r²SCAN gives Si migration along the Σ9 (114)[1-10] symmetric tilt GB of bcc Mo (remark: this method missed its lab check; may depend on the cell's width) a change in diffusion activation energy from bulk to boundary (direction of lowest activation energy) of -2.04 eV and a Qgb − Qv + E_seg (minimum over directions, E_seg < 0 for segregation) of -3.36 eV.